formula, case, functional, remark, "molecular adsorption energy, E(surface + molecule) − E(surface) − E(molecule) [eV]"
a-Si3N4 slab terminated by NH2 (4.3 nm⁻²) and NH (4.3 nm⁻²), "HfCl4 adsorbed on a full inhibitor layer of benzenethiol (bound by PhSH + NH2* → C6H5S* + NH3; 3.4 per nm²), supercell area of 1.16 nm²", HSE06-D3(BJ)//r2SCAN+rVV10, not checked against measurements; one patch of a glass that a learned potential made; the slab has a lower form, -0.57
clean TiN(100) surface, "WCl5 adsorbed on a full inhibitor layer of butanethiol (bound by BuSH → C4H9S* + ½ H2; 5.6 per nm²), less one molecule per cell,, supercell area of 1.78 nm²", rev-vdW-DF2//r2SCAN+rVV10, not checked against measurements; its electronic state is in doubt; the reference layer relaxed to a lower form, -0.69
amorphous SiO2 film surface with an areal OH density of 4.1/nm², "(cyclopentadienyl)tris(dimethylamido)hafnium adsorbed on a full inhibitor layer of butyltrihydroxysilane (bound by Si(nBu)(OH)3 + H* → SiC4H11O2* + H2O; 2.8 per nm²), less one molecule per cell,, supercell area of 1.45 nm²", rev-vdW-DF2//r2SCAN+rVV10, not checked against measurements; a better pose may have been missed; one patch of a glass that a learned potential made; the slab has a lower form, -0.72
amorphous Al2O3 film surface with an areal OH density of 7.2/nm², "MoCl5 adsorbed on a full inhibitor layer of pyrrole (bound by pyrrole + OH* → C4H4N* + H2O; 2.7 per nm²), less one molecule per cell,, supercell area of 1.11 nm²", r2SCAN+rVV10, not checked against measurements; one patch of a glass that a learned potential made; the slab has a lower form, -1.79
Ru(0001) (clean surface), "tetrakis(dimethylamido)hafnium adsorbed on a full inhibitor layer of butylamine (bound by BuNH2 → C4H10N* + ½ H2; 2.5 per nm²), supercell area of 1.57 nm²", optB88-vdW//r2SCAN+rVV10, not checked against measurements, -1.22
Mo(110) (clean surface), "tris(tert-butoxy)(hydroxy)silane adsorbed, supercell area of 1.12 nm²", rev-vdW-DF2//r2SCAN+rVV10, this method missed its lab check on desorption; crowded by its periodic images; the adsorbed molecule has a nearly broken bond, -1.59
W(110) (clean surface), "Mo(C6H6)2 adsorbed on a full inhibitor layer of aniline (bound by aniline → C6H6N* + ½ H2; 2.0 per nm²), supercell area of 1.48 nm²", r2SCAN+rVV10, not checked against measurements; a structure isn't fully relaxed, -0.92
Cu(111) (clean surface), "1-octanethiol adsorbed, supercell area of 1.48 nm²", RPBE//r2SCAN+rVV10, not checked against measurements, 0.54
amorphous HfO2 film surface with an areal OH density of 6.7/nm², "tetrakis(dimethylamido)zirconium adsorbed, supercell area of 1.19 nm²", HSE06-D3(BJ)//r2SCAN+rVV10, not checked against measurements; one patch of a glass that a learned potential made, -1.18